Relaxed structures from a DFT study of these cases:
- an O vacancy with added 2 H near the interface of Al2O3 on GaN(0001)
- an O vacancy near the interface of Al2O3 on GaN(0001)

They can include metastable forms and reference structures, such as a clean host or a free molecule. Learned potentials proposed many of the starting structures, and made any amorphous part.

A periodic cell (Al52Ga75H6N75O78, charge +1, net moment 1 μB), relaxed in r2SCAN:
286
Lattice="11.4785 0 0 -0.4415 11.47 0 -0.3313 -0.3754 23.6772" pbc="T T T"
N 7.857 5.499 0.037
N 0.794 10.086 0.032
N 8.736 2.458 0.105
N 2.524 4.006 0.084
N 10.947 4.79 0.139
N 6.536 0.173 0.228
N 0.333 1.69 0.188
N 4.746 6.266 0.167
N 6.958 8.554 0.15
N 3.9 9.361 0.197
N 1.68 7.061 0.252
N 10.041 7.833 0.293
N 9.155 10.887 0.291
Ga 5.157 1.485 0.672
Ga 2.155 2.195 0.703
Ga 7.352 3.739 0.673
Ga 2.541 10.628 0.748
Ga 8.297 0.734 0.849
Ga 10.469 3.008 0.771
Ga 4.311 4.469 0.754
Ga 1.222 5.244 0.808
Ga 9.568 6.007 0.812
Ga 6.552 6.751 0.776
Ga 3.477 7.568 0.825
Ga 0.339 8.357 0.834
Ga 5.667 9.83 0.828
Ga 10.967 11.339 0.797
Ga 8.68 9.083 0.889
N 5.181 1.45 2.66
N 2.109 2.21 2.671
N 10.497 2.979 2.72
N 7.39 3.736 2.672
N 4.304 4.497 2.714
N 1.224 5.27 2.746
N 6.525 6.792 2.732
N 2.537 10.63 2.708
N 10.952 11.382 2.737
N 8.283 0.7 2.774
N 9.606 6.022 2.757
N 3.433 7.566 2.758
N 0.35 8.336 2.768
N 8.718 9.096 2.808
N 5.645 9.861 2.761
Ga 3.428 0.945 3.339
Ga 5.636 3.223 3.333
Ga 6.503 0.193 3.363
Ga 0.35 1.707 3.354
Ga 8.722 2.493 3.367
Ga 2.546 3.984 3.361
Ga 10.937 4.756 3.385
Ga 7.833 5.505 3.363
Ga 4.759 6.278 3.362
Ga 1.669 7.05 3.395
Ga 10.054 7.81 3.39
Ga 6.951 8.573 3.404
Ga 3.865 9.362 3.367
Ga 0.792 10.119 3.399
Ga 9.175 10.892 3.389
N 6.512 0.192 5.314
N 3.419 0.95 5.299
N 0.343 1.709 5.312
N 8.734 2.483 5.324
N 5.637 3.236 5.297
N 2.537 3.995 5.32
N 10.938 4.759 5.338
N 7.841 5.525 5.316
N 4.754 6.297 5.317
N 1.66 7.051 5.342
N 10.056 7.816 5.339
N 6.959 8.594 5.345
N 3.861 9.363 5.318
N 0.779 10.117 5.342
N 9.178 10.892 5.335
Ga 8.285 0.693 5.948
Ga 5.181 1.458 5.942
Ga 4.309 4.51 5.932
Ga 3.428 7.576 5.949
Ga 5.628 9.877 5.947
Ga 11.383 -0.068 5.974
Ga 2.098 2.215 5.968
Ga 10.503 2.976 5.975
Ga 7.4 3.747 5.952
Ga 1.219 5.27 5.984
Ga 9.605 6.031 5.96
Ga 6.524 6.804 5.953
Ga 0.339 8.331 5.978
Ga 8.738 9.104 5.962
Ga 2.543 10.641 5.961
N -0.087 -0.067 7.928
N 8.29 0.686 7.901
N 5.171 1.463 7.895
N 2.09 2.222 7.933
N 10.511 2.971 7.94
N 7.404 3.751 7.907
N 4.305 4.525 7.885
N 9.6 6.028 7.911
N 6.534 6.826 7.904
N 3.422 7.585 7.902
N 0.34 8.33 7.932
N 8.753 9.109 7.912
N 5.624 9.889 7.895
N 2.535 10.647 7.911
N 1.211 5.274 7.957
Ga 6.514 0.205 8.523
Ga 8.731 2.465 8.533
Ga 5.627 3.246 8.5
Ga 4.761 6.316 8.496
Ga 6.97 8.633 8.508
Ga 3.858 9.376 8.529
Ga 3.413 0.952 8.563
Ga 0.343 1.692 8.616
Ga 2.558 3.998 8.552
Ga 10.904 4.765 8.578
Ga 7.838 5.538 8.553
Ga 1.669 7.069 8.565
Ga 10.051 7.802 8.555
Ga 0.78 10.116 8.565
Ga 9.188 10.897 8.557
N 5.619 3.259 10.446
N 4.776 6.339 10.435
N 6.979 8.691 10.449
N 6.501 0.246 10.47
N 3.395 0.961 10.53
N 8.733 2.469 10.476
N 2.584 4.006 10.526
N 7.807 5.542 10.525
N 1.684 7.059 10.548
N 10.043 7.772 10.502
N 3.846 9.392 10.478
N 0.787 10.091 10.515
N 9.212 10.909 10.51
N 0.343 1.671 10.621
N 10.876 4.765 10.56
Ga 1.212 5.259 11.047
Ga 5.169 1.502 11.082
Ga 10.466 2.952 11.133
Ga 7.387 3.73 11.051
Ga 4.367 4.572 11.064
Ga 6.52 6.892 11.057
Ga 3.468 7.607 11.087
Ga 8.772 9.132 11.068
Ga 5.62 9.943 11.066
Ga 8.28 0.684 11.164
Ga 2.109 2.242 11.211
Ga 0.317 8.317 11.17
Ga 2.519 10.636 11.157
Ga -0.08 -0.155 11.262
Ga 9.538 6.039 11.25
H 8.295 0.618 12.7
O 6.62 7.439 12.826
H 0.26 8.173 12.793
O 7.291 3.325 12.87
O 4.78 4.695 12.931
O 1.087 5.035 12.881
O 3.888 7.529 12.908
O 9.096 9.001 12.918
O 5.279 10.085 12.9
O 4.954 1.643 12.972
O 2.539 10.882 13.042
O 1.85 2.456 13.083
O 10.38 2.974 13.078
O 9.067 6.154 13.121
O -0.291 10.814 13.096
Al 4.626 -0.105 13.73
Al 8.184 7.695 13.67
Al 5.614 3.206 13.752
Al 0.468 3.585 13.812
Al 5.346 8.439 13.756
Al 8.712 2.876 13.873
Al 4.111 6.055 13.904
Al 0.929 6.28 14.149
Al 10.488 9.376 14.085
Al 1.136 11.186 14.26
Al 2.764 2.428 14.624
H 3.225 9.014 14.613
O 8.661 1.322 14.767
O 2.583 5.992 14.834
O -0.305 5.095 14.864
Al 9.349 5.721 14.897
O 6.935 8.707 14.859
O 4.156 3.479 15.004
O 5.125 6.932 15.021
O 4.044 9.411 14.957
O 5.603 0.349 15.118
O 3.118 0.745 15.14
O 9.622 7.647 15.071
O 0.707 9.625 15.148
O 0.442 0.77 15.234
O 6.653 2.933 15.239
O 8.933 4.014 15.155
O 9.418 10.288 15.252
Al 10.15 0.538 15.399
O 1.321 3.137 15.417
O 7.525 5.953 15.642
Al 7.057 1.162 15.655
Al 7.937 9.679 15.983
Al 6.516 7.343 16.113
Al 7.461 4.22 16.282
Al 4.532 0.822 16.531
Al 2.466 6.418 16.547
O 7.296 11.132 16.645
Al 0.606 1.959 16.698
Al 4.37 3.906 16.739
Al -0.18 5.011 16.664
O 2.568 8.18 16.783
Al 0.958 9.081 16.833
Al 4.041 9.147 16.754
O 10.313 1.433 16.884
O 9.729 5.83 16.936
O 0.779 6.415 16.858
Al 9.606 7.607 16.999
O 7.958 8.273 17.068
O 6.15 1.458 17.257
O 3.795 2.327 17.288
O 5.325 8.054 17.344
O 5.934 4.506 17.363
O 10.763 8.891 17.394
O 3.266 5.153 17.456
O 3.984 10.748 17.48
O -0.041 3.518 17.558
O 8.517 3.828 17.765
O 1.522 1.368 18.129
Al 9.579 2.48 18.073
Al 7.155 0.412 18.154
O 1.548 9.831 18.421
Al 9.049 5.373 18.694
O 8.5 1.231 18.824
Al 3.285 2.305 18.988
O 9.693 7.234 18.978
Al 5.081 7.671 19.077
Al 10.265 9.293 19.095
Al 1.536 -0.052 19.201
Al 5.892 4.634 19.203
O 8.679 10.124 19.331
O 5.909 10.804 19.285
O -0.629 11.005 19.292
Al 0.303 3.481 19.436
O 2.12 3.661 19.365
O 10.698 4.973 19.431
Al 2.939 5.295 19.394
O 4.655 6.011 19.423
O 1.679 6.63 19.435
O 3.74 8.811 19.369
Al 4.104 10.652 19.4
O 10.588 2.186 19.545
O 3.398 0.585 19.607
Al 1.937 8.435 19.634
Al 9.877 0.497 19.698
O 4.792 3.275 19.662
O 7.532 5.212 19.7
Al -0.2 6.666 19.815
O 6.507 8.098 19.933
Al 7.123 9.689 19.876
O 0.114 8.496 20.056
O 1.581 -0.3 21.125
O 6.727 2.082 21.332
O 0.529 3.653 21.329
O 3.047 5.131 21.303
O 3.972 10.601 21.33
O 9.328 0.619 21.424
O 3.393 2.28 21.543
O 5.804 4.768 21.524
O 2.04 8.637 21.453
Al 5.236 2.936 21.562
O 8.96 3.858 21.579
O 10.775 6.321 21.552
O 7.251 9.753 21.64
Al 3.157 0.45 21.683
Al 7.599 5.131 21.657
O 8.018 6.92 21.723
O 4.825 7.643 21.729
O 10.029 9.258 21.732
Al 0.474 9.581 21.766
Al 8.343 2.128 21.894
Al 2.232 3.643 21.879
Al 10.595 4.528 21.947
Al 6.63 8.069 21.896
Al 4.479 5.894 21.987
Al 3.654 8.991 22.031
Al 9.623 7.526 22.148
Al 8.771 10.472 22.156
H -0.023 1.294 22.844
H 6.242 -0.232 22.884
H 1.348 6.71 22.909
N 3.088 0.51 23.648
N 5.255 2.866 23.643

A periodic cell (Al52Ga75H6N75O78), relaxed in r2SCAN:
286
Lattice="11.4785 0 0 -0.4415 11.47 0 -0.3313 -0.3754 23.6772" pbc="T T T"
N 7.901 5.48 0.033
N 0.819 10.071 0.045
N 8.776 2.438 0.113
N 2.551 4.004 0.065
N 10.994 4.755 0.123
N 4.778 6.26 0.14
N 6.994 8.54 0.134
N 6.566 0.163 0.229
N 0.368 1.671 0.191
N 1.711 7.05 0.243
N 3.924 9.355 0.188
N 10.089 7.796 0.252
N 9.183 10.864 0.279
Ga 5.195 1.48 0.688
Ga 2.187 2.194 0.698
Ga 7.391 3.724 0.673
Ga 4.337 4.471 0.741
Ga 2.571 10.623 0.747
Ga 8.329 0.712 0.846
Ga 10.504 2.985 0.779
Ga 1.256 5.234 0.803
Ga 9.613 5.982 0.795
Ga 6.583 6.736 0.755
Ga 3.51 7.561 0.812
Ga 0.368 8.341 0.831
Ga 5.697 9.815 0.815
Ga 10.991 11.324 0.797
Ga 8.722 9.052 0.865
N 5.204 1.445 2.671
N 2.13 2.207 2.67
N 10.521 2.97 2.727
N 7.414 3.728 2.672
N 4.323 4.495 2.705
N 1.247 5.266 2.742
N 9.635 6.014 2.745
N 6.547 6.787 2.72
N 2.557 10.625 2.71
N 10.972 11.374 2.739
N 8.306 0.687 2.773
N 3.454 7.563 2.75
N 0.371 8.329 2.765
N 8.746 9.081 2.792
N 5.666 9.854 2.753
Ga 3.447 0.941 3.344
Ga 5.655 3.223 3.332
Ga 6.525 0.184 3.365
Ga 0.373 1.697 3.362
Ga 8.742 2.481 3.369
Ga 2.566 3.98 3.361
Ga 10.961 4.75 3.386
Ga 7.858 5.501 3.351
Ga 4.779 6.276 3.357
Ga 1.691 7.046 3.396
Ga 10.078 7.801 3.393
Ga 6.975 8.569 3.396
Ga 3.887 9.358 3.369
Ga 0.812 10.111 3.402
Ga 9.195 10.879 3.39
N 6.52 0.191 5.314
N 3.426 0.948 5.304
N 0.355 1.703 5.32
N 8.742 2.478 5.325
N 5.642 3.238 5.293
N 2.544 3.995 5.318
N 10.953 4.761 5.337
N 7.856 5.53 5.302
N 4.762 6.303 5.312
N 1.67 7.053 5.344
N 10.073 7.819 5.343
N 6.972 8.602 5.341
N 3.871 9.368 5.323
N 0.79 10.113 5.347
N 9.188 10.89 5.338
Ga 5.189 1.459 5.944
Ga 7.407 3.753 5.941
Ga 4.312 4.514 5.933
Ga 6.537 6.808 5.943
Ga -0.086 -0.075 5.987
Ga 8.289 0.687 5.96
Ga 2.111 2.217 5.981
Ga 10.512 2.978 5.973
Ga 1.233 5.272 5.995
Ga 9.618 6.033 5.962
Ga 3.434 7.581 5.96
Ga 0.355 8.331 6.002
Ga 8.751 9.104 5.973
Ga 5.636 9.882 5.965
Ga 2.548 10.641 5.977
N -0.087 -0.074 7.941
N 8.277 0.682 7.915
N 5.163 1.472 7.891
N 2.093 2.227 7.946
N 10.508 2.982 7.93
N 7.398 3.766 7.887
N 4.294 4.537 7.88
N 9.607 6.039 7.908
N 6.54 6.839 7.884
N 3.414 7.6 7.911
N 8.76 9.117 7.923
N 5.619 9.909 7.918
N 2.525 10.654 7.927
N 1.217 5.281 7.963
N 0.353 8.336 7.962
Ga 8.72 2.475 8.511
Ga 5.618 3.257 8.489
Ga 7.84 5.553 8.546
Ga 4.766 6.332 8.483
Ga 6.971 8.641 8.51
Ga 6.493 0.235 8.571
Ga 3.415 0.953 8.587
Ga 0.333 1.697 8.605
Ga 2.553 4.007 8.583
Ga 10.912 4.777 8.588
Ga 1.673 7.064 8.614
Ga 10.059 7.807 8.576
Ga 3.848 9.389 8.556
Ga 0.782 10.121 8.622
Ga 9.187 10.906 8.583
N 8.699 2.48 10.435
N 5.601 3.285 10.413
N 4.78 6.368 10.396
N 6.977 8.707 10.44
N 6.439 0.309 10.539
N 7.808 5.56 10.507
N 10.052 7.781 10.518
N 3.828 9.42 10.504
N 9.203 10.928 10.544
N 3.378 0.955 10.55
N 0.306 1.683 10.585
N 2.573 4.002 10.563
N 10.875 4.779 10.552
N 1.688 7.045 10.605
N 0.781 10.101 10.594
Ga 7.366 3.751 11.004
Ga 4.368 4.607 11.049
Ga 10.427 2.973 11.092
Ga 6.515 6.9 11.076
Ga 3.487 7.62 11.112
Ga 8.766 9.135 11.073
Ga 5.619 9.957 11.054
Ga 8.253 0.718 11.171
Ga 5.078 1.604 11.193
Ga 2.069 2.218 11.187
Ga 1.191 5.244 11.17
Ga 0.324 8.301 11.231
Ga -0.084 -0.116 11.309
Ga 9.54 6.036 11.261
Ga 2.523 10.655 11.255
H 8.287 0.675 12.709
O 7.248 3.334 12.816
O 4.912 4.905 12.836
O 6.724 7.432 12.823
H 0.238 8.269 12.832
O 1.046 4.791 12.93
O 4.034 7.576 12.865
O 9.148 9.023 12.91
O 5.411 10.023 12.883
O 4.548 2.268 12.965
O 10.242 2.874 12.972
O 1.743 2.019 13.062
O 9.111 6.131 13.113
O 2.581 10.927 13.169
O -0.229 10.975 13.232
Al 8.269 7.686 13.689
Al 8.638 2.864 13.826
Al 5.658 3.471 13.752
Al 5.438 8.406 13.808
Al 0.333 3.12 13.898
Al 4.209 6.133 13.897
Al 4.198 10.797 13.935
Al 10.522 9.445 14.031
Al 1.609 0.332 14.235
Al 3.111 2.658 14.239
Al 1.268 5.284 14.635
O 8.567 1.352 14.795
O 2.699 6.26 14.762
O 7.055 8.677 14.848
O 5.424 0.521 14.945
O 11.041 4.742 14.908
Al 9.398 5.658 14.889
O 0.088 1.579 14.964
O 1.753 3.597 14.993
O 4.295 3.875 14.997
O 5.244 6.934 15.018
H 0.359 9.017 15.014
O 4.313 9.396 14.99
O 8.794 4.012 15.088
O 9.607 7.568 15.075
O 3.008 1.159 15.207
O 6.604 2.954 15.221
O 9.446 10.34 15.211
Al 10.065 0.613 15.345
Al 6.921 1.178 15.582
O 7.536 5.949 15.788
Al 7.976 9.705 15.964
Al 6.565 7.377 16.147
O 0.762 11.185 16.128
Al 7.427 4.207 16.291
Al 4.392 0.959 16.468
O 0.923 6.015 16.453
Al 2.515 6.631 16.493
O 7.155 11.107 16.537
Al -0.254 4.792 16.735
Al 4.022 9.21 16.672
Al 0.619 1.424 16.822
Al 4.345 4.053 16.755
O 2.417 8.387 16.753
Al 0.922 9.567 16.848
O 9.786 5.815 16.917
O 10.31 0.994 17.045
Al 9.644 7.605 16.954
O 8.013 8.334 17.095
O 6.058 1.45 17.19
O 3.765 2.47 17.345
O 5.286 8.07 17.334
O -0.01 3.186 17.363
O 5.95 4.482 17.433
O 3.346 5.39 17.45
O 10.833 8.876 17.42
O 3.898 10.824 17.418
O 8.594 3.755 17.695
Al 9.577 2.336 17.995
Al 7.064 0.384 18.066
O 1.403 1.482 18.479
Al 9.115 5.305 18.634
O 1.576 9.939 18.59
O 8.411 1.168 18.784
O 9.726 7.165 18.963
Al 3.41 2.371 19.08
O 10.903 4.898 19.128
Al 5.082 7.674 19.056
Al 10.282 9.259 19.116
Al 5.948 4.628 19.24
O 5.866 10.761 19.217
Al 0.432 3.223 19.264
O 2.213 3.732 19.318
Al 2.952 5.374 19.339
O 1.683 6.674 19.315
O 8.682 10.093 19.312
Al 4.049 10.647 19.331
Al 1.526 -0.022 19.413
O 3.737 8.798 19.367
O -0.629 10.965 19.436
O 10.489 2.164 19.524
O 4.701 6.009 19.493
Al 1.925 8.461 19.621
Al 9.818 0.446 19.66
O 3.443 0.628 19.653
O 4.903 3.248 19.732
O 7.621 5.147 19.693
Al -0.16 6.596 19.736
Al 7.107 9.687 19.837
O 6.521 8.081 19.91
O 0.111 8.44 20.078
O 1.613 -0.279 21.243
O 0.567 3.541 21.257
O 3.033 5.178 21.293
O 3.987 10.592 21.325
O 9.324 0.581 21.411
O 6.757 2.042 21.387
O 10.763 6.189 21.448
O 3.429 2.304 21.547
O 5.857 4.77 21.534
O 2.049 8.625 21.453
Al 5.292 2.932 21.594
O 9.005 3.811 21.575
Al 7.658 5.106 21.647
O 7.256 9.745 21.61
Al 3.224 0.461 21.708
O 8.043 6.899 21.705
O 4.852 7.652 21.731
O 10.044 9.214 21.74
Al 2.252 3.659 21.847
Al 0.487 9.562 21.786
Al 8.383 2.091 21.896
Al 10.656 4.417 21.926
Al 4.506 5.899 21.94
Al 6.657 8.057 21.868
Al 3.671 8.988 22.013
Al 9.671 7.46 22.095
Al 8.784 10.436 22.139
H 0.015 1.275 22.847
H 6.267 -0.23 22.884
H 1.389 6.697 22.9
N 3.133 0.513 23.666
N 5.29 2.862 23.657

A periodic cell (Al52Ga75H6N75O78), relaxed in r2SCAN:
286
Lattice="11.4785 0 0 -0.4415 11.47 0 -0.3313 -0.3754 23.6772" pbc="T T T"
N 7.85 5.492 0.045
N 0.787 10.082 0.043
N 8.732 2.454 0.119
N 2.516 3.999 0.072
N 10.943 4.78 0.144
N 6.529 0.169 0.233
N 0.326 1.685 0.194
N 4.742 6.259 0.177
N 6.952 8.553 0.156
N 3.892 9.357 0.192
N 1.674 7.057 0.256
N 10.033 7.829 0.301
N 9.144 10.89 0.285
Ga 5.146 1.477 0.674
Ga 2.151 2.19 0.701
Ga 7.343 3.734 0.686
Ga 10.465 3.003 0.785
Ga 4.301 4.461 0.753
Ga 1.221 5.237 0.806
Ga 9.565 6.002 0.818
Ga 6.547 6.749 0.783
Ga 3.472 7.567 0.827
Ga 0.332 8.352 0.841
Ga 5.657 9.827 0.83
Ga 2.536 10.621 0.753
Ga 10.957 11.335 0.802
Ga 8.288 0.73 0.858
Ga 8.674 9.085 0.893
N 5.179 1.45 2.663
N 2.106 2.21 2.671
N 10.493 2.98 2.73
N 7.39 3.737 2.682
N 4.301 4.495 2.715
N 1.223 5.27 2.746
N 6.525 6.793 2.739
N 2.534 10.628 2.714
N 10.946 11.383 2.743
N 8.279 0.702 2.782
N 9.604 6.022 2.763
N 3.431 7.567 2.761
N 0.347 8.336 2.773
N 8.716 9.099 2.813
N 5.642 9.863 2.764
Ga 3.426 0.947 3.343
Ga 5.634 3.223 3.34
Ga 6.5 0.194 3.373
Ga 0.348 1.709 3.363
Ga 8.719 2.493 3.383
Ga 2.543 3.984 3.367
Ga 10.938 4.759 3.394
Ga 7.834 5.506 3.375
Ga 4.757 6.278 3.366
Ga 1.667 7.05 3.4
Ga 10.051 7.811 3.401
Ga 6.948 8.577 3.413
Ga 3.865 9.362 3.377
Ga 0.788 10.119 3.406
Ga 9.169 10.894 3.403
N 6.513 0.198 5.321
N 3.423 0.957 5.298
N 0.341 1.718 5.317
N 8.736 2.488 5.338
N 5.642 3.242 5.299
N 2.538 4.002 5.322
N 10.942 4.768 5.344
N 7.847 5.532 5.326
N 4.756 6.304 5.318
N 1.66 7.055 5.344
N 10.058 7.822 5.35
N 3.867 9.368 5.324
N 0.778 10.122 5.348
N 9.172 10.899 5.347
N 6.96 8.603 5.353
Ga 4.312 4.514 5.938
Ga 11.38 -0.059 5.98
Ga 8.279 0.702 5.976
Ga 5.185 1.466 5.953
Ga 2.102 2.22 5.975
Ga 10.504 2.99 5.992
Ga 7.403 3.755 5.969
Ga 1.222 5.276 6.001
Ga 9.612 6.035 5.983
Ga 6.527 6.811 5.962
Ga 3.426 7.579 5.959
Ga 0.344 8.333 5.994
Ga 8.739 9.108 5.977
Ga 5.631 9.888 5.969
Ga 2.548 10.648 5.961
N -0.094 -0.051 7.926
N 8.282 0.702 7.932
N 5.18 1.48 7.898
N 2.097 2.225 7.93
N 7.414 3.765 7.92
N 4.315 4.533 7.88
N 9.617 6.037 7.933
N 6.543 6.838 7.904
N 3.419 7.591 7.905
N 0.351 8.337 7.947
N 8.758 9.117 7.925
N 5.632 9.911 7.918
N 2.547 10.659 7.9
N 10.514 3 7.952
N 1.22 5.281 7.966
Ga 5.635 3.26 8.52
Ga 4.766 6.325 8.497
Ga 6.973 8.641 8.526
Ga 3.859 9.38 8.534
Ga 6.501 0.234 8.582
Ga 3.428 0.961 8.571
Ga 0.342 1.714 8.611
Ga 8.743 2.485 8.563
Ga 2.568 4.003 8.565
Ga 10.928 4.786 8.635
Ga 7.848 5.556 8.573
Ga 1.674 7.064 8.606
Ga 10.06 7.812 8.577
Ga 0.791 10.139 8.553
Ga 9.185 10.908 8.569
N 4.777 6.355 10.415
N 6.466 0.294 10.547
N 3.413 0.959 10.519
N 8.757 2.492 10.507
N 5.643 3.284 10.452
N 2.61 3.991 10.507
N 7.826 5.568 10.534
N 10.056 7.788 10.524
N 6.982 8.697 10.461
N 3.852 9.392 10.472
N 0.803 10.137 10.482
N 9.202 10.919 10.521
N 0.33 1.703 10.595
N 10.909 4.796 10.626
N 1.682 7.053 10.593
Ga 7.405 3.758 11.058
Ga 4.374 4.589 11.07
Ga 6.507 6.891 11.084
Ga 3.474 7.611 11.105
Ga 8.77 9.135 11.078
Ga 5.62 9.949 11.077
Ga -0.075 -0.118 11.214
Ga 8.275 0.709 11.187
Ga 5.11 1.582 11.2
Ga 2.108 2.229 11.192
Ga 10.494 2.988 11.185
Ga 1.253 5.24 11.214
Ga 0.335 8.35 11.153
Ga 2.545 10.642 11.153
Ga 9.556 6.057 11.303
H 8.322 0.639 12.722
H 0.212 8.761 12.665
O 6.594 7.408 12.848
O 7.326 3.379 12.887
O 1.497 4.557 12.889
O 4.844 4.866 12.889
H 0.266 6.73 12.927
O 3.855 7.507 12.908
O 9.096 8.984 12.933
O 5.306 9.982 12.888
O 1.887 1.852 13.032
O 4.639 2.158 12.993
O 2.556 10.796 13.048
O 10.404 3.053 13.141
O -0.303 11 13.104
O 9.004 6.117 13.15
Al 8.154 7.682 13.69
Al 5.652 3.438 13.753
Al 5.273 8.365 13.809
Al 1.65 0.272 13.925
Al 8.735 2.905 13.903
Al 3.965 6.039 13.924
Al 10.552 9.452 13.95
Al 0.408 3.786 13.959
Al 4.127 10.859 13.965
Al 3.043 2.479 14.288
Al 0.735 6.817 14.431
O 8.702 1.328 14.761
O 2.399 6.219 14.807
O 5.592 0.449 14.947
O -0.276 5.262 14.917
Al 9.264 5.718 14.944
O 6.933 8.621 14.868
O 4.137 3.775 14.992
O 0.448 8.592 14.986
O 4.229 9.409 14.993
O 3.18 0.836 15.107
O 5.039 6.843 15.073
O 1.421 3.042 15.24
O 6.64 2.971 15.232
O 8.948 4.011 15.217
O 9.424 7.537 15.154
O 9.473 10.263 15.218
Al 10.227 0.522 15.381
O 0.56 0.566 15.35
Al 7.055 1.155 15.558
O 7.46 5.898 15.765
Al 7.964 9.625 15.924
Al 6.446 7.315 16.138
Al 7.422 4.188 16.346
Al 4.526 0.858 16.447
Al 2.544 6.48 16.529
O 7.282 11.088 16.534
Al 0.758 1.989 16.621
Al 4.338 3.96 16.745
Al -0.144 5.138 16.727
Al 4.058 9.184 16.685
O 10.408 1.6 16.756
O 0.777 6.643 16.813
O 2.622 8.198 16.826
Al 0.85 8.662 16.812
O 9.734 5.818 17.017
Al 9.466 7.584 17.061
O 7.873 8.316 17.137
O 6.172 1.428 17.174
O 3.827 2.36 17.268
O 5.9 4.477 17.429
O 5.282 8.037 17.369
O 10.66 8.858 17.406
O 0.224 3.635 17.502
O 3.201 5.176 17.466
O 3.986 10.784 17.456
O 8.507 3.801 17.8
Al 7.144 0.333 18.047
Al 9.531 2.421 18.009
O 1.568 1.391 18.139
O 1.471 9.736 18.392
O 8.521 1.13 18.706
Al 9.04 5.335 18.741
Al 3.276 2.276 18.954
O 9.636 7.193 19.041
Al 1.552 -0.099 19.134
Al 5.048 7.668 19.085
Al 10.278 9.318 19.095
O 5.922 10.775 19.242
O -0.628 11.032 19.246
Al 5.865 4.612 19.252
Al 0.327 3.468 19.381
O 2.152 3.646 19.424
O 10.715 4.954 19.426
Al 2.909 5.304 19.417
O 4.623 6.001 19.444
O 1.633 6.624 19.431
O 3.723 8.817 19.421
O 8.697 10.112 19.391
Al 4.112 10.646 19.372
O 10.566 2.203 19.451
O 3.395 0.558 19.599
Al 1.913 8.436 19.636
Al 9.875 0.496 19.684
O 4.792 3.231 19.693
O 7.517 5.182 19.733
Al -0.242 6.659 19.85
O 6.482 8.08 19.947
Al 7.122 9.661 19.863
O 0.076 8.483 20.084
O 1.573 -0.33 21.105
O 6.728 2.068 21.346
O 0.508 3.607 21.317
O 3.018 5.142 21.325
O 3.979 10.603 21.336
O 9.329 0.633 21.408
O 5.785 4.755 21.531
O 2.021 8.617 21.464
O 3.389 2.254 21.566
Al 5.223 2.907 21.565
O 8.954 3.846 21.588
O 10.753 6.296 21.573
O 7.234 9.751 21.636
Al 3.146 0.429 21.671
Al 7.586 5.121 21.672
O 8.001 6.913 21.738
O 4.814 7.632 21.746
O 10.02 9.256 21.763
Al 0.463 9.571 21.777
Al 8.338 2.126 21.914
Al 2.22 3.62 21.851
Al 6.615 8.066 21.9
Al 10.594 4.5 21.95
Al 4.464 5.886 21.997
Al 3.643 8.987 22.016
Al 8.756 10.474 22.143
Al 9.607 7.521 22.156
H 6.233 -0.237 22.889
H -0.033 1.294 22.85
H 1.347 6.71 22.913
N 3.077 0.498 23.651
N 5.251 2.858 23.651
